According to HSE06, a nitrogen interstitial in gallium nitride (net charge +1, S = 1 spin state, roughly Cs-symmetric) has a total net spin on gallium atoms of 0.15 electrons and a total net spin on nitrogen atoms of 1.85 electrons.
At the HSE06 ΔSCF on r2SCAN geometries level, a Ga atom (neighbours O at 1.89, 1.98, 2.06 and 2.18 Å; H at 1.65 Å; nearest metal Zn at 2.81 Å; 1.65 Å from the defect) at interstitial H (charge -1; as H on metal; nearest metals Ga at 1.6 Å, Zn at 2.0 Å, Ga at 2.6 Å, Ga at 2.9 Å and Ga at 3.0 Å) in amorphous multicomponent oxide with In, Ga and Zn cations in a mole ratio of 1:3:2 (remark: not checked against measurements; a learned potential made the glass; usually not the lowest form at this charge; without the cell's charged background, about 0.2 eV higher per unit of positive charge) shows a ΔBE(Ga 2p) relative to the Ga mean in the defect-free film of -0.15 eV.
According to CCSD(T)//ωB97X-D3(BJ), the gas-phase dissociative ionization e⁻ + Hacac → CH3CCHC(O)CH3⁺ + OH + 2 e⁻ (parent molecule: acetylacetone (enol)) has a thermochemical threshold E_th(0 K) of 12.61 eV.
According to ωB97X-D3(BJ), the reactant complex of the gas-phase ligand exchange InF3 + SiH2Cl2 → InClF2 + SiH2ClF (singlet) has an entropy change from the isolated reactants at 298 K and 1 bar of -147.9 J/(mol K) and a Hirshfeld partial charge summed over the first reactant's atoms of -0.16 e.
According to rev-vdW-DF2//r2SCAN+rVV10, the reaction MoCl5 → MoCl4* + Cl* at a full inhibitor layer of 3-hexyne (bound by hexyne → C6H9* + ½ H2; 2.7 per nm²), less one molecule per cell, on clean Cu(111) (surface cell area 1.48 nm²) (remark: not checked against measurements; an unconfirmed saddle; the inhibitors move aside, over an unknown barrier) has a ΔE‡ relative to the separated reactants of -2.41 eV, a transition-state energy relative to the adsorbed state of 0.17 eV and a change in transition-state energy due to the inhibitor (inhibited − uninhibited, most favorable site on each) of -0.02 eV.
At the r2SCAN level, a Zn atom (bonded to 3 O and 1 H; to 4 O without the defect; 1.69 Å from the defect) at an O vacancy holding two H (charge +2; as one H on metal and a hydroxyl; the missing O was bonded to 1 In and 3 Zn; nearest metals Zn at 1.9 Å, Zn at 2.0 Å, Zn at 2.4 Å, In at 2.6 Å and Ga at 3.1 Å) in amorphous In-Ga-Zn oxide (In:Ga:Zn = 1:1:4) (remark: such values missed their lab check; a learned potential made the glass) shows a QCC C_Q for Zn-67 of 20.8 MHz and an electric field gradient asymmetry parameter of 0.46.
At the r2SCAN ΔSCF on r2SCAN+rVV10 geometries level, a C atom (in C14H17Ru; bonded to 3 H and C) of the adsorbed product of the step Ru(EtCp)2 → C14H17Ru* + H* (Ru(EtCp)2 dissociates at a C-H bond of an ethyl's CH3) on Ir(111), with a quarter layer of O in fcc hollows (2×2) (coverage 0.98 per nm²) (remark: not checked against measurements; the product may have lower forms) shows a core-level C 1s binding-energy shift (relative to C bonded to 3 H and C in gaseous Ru(EtCp)2, after adding the adsorbate-free surface's work function) of -0.40 eV, an initial-state part of the C 1s shift (relative to C bonded to 3 H and C in gaseous Ru(EtCp)2, after adding the adsorbate-free surface's work function) of 1.07 eV and a final-state (screening) part of the C 1s shift (relative to C bonded to 3 H and C in gaseous Ru(EtCp)2, after adding the adsorbate-free surface's work function) of -1.47 eV.
At the PBEsol on r2SCAN geometries level, an extra Cu atom in amorphous TiSi (relaxed from the largest voids, mean over sites) (remark: not checked against measurements; a learned potential made the glass) shows a solution energy relative to bulk Cu of -0.01 eV.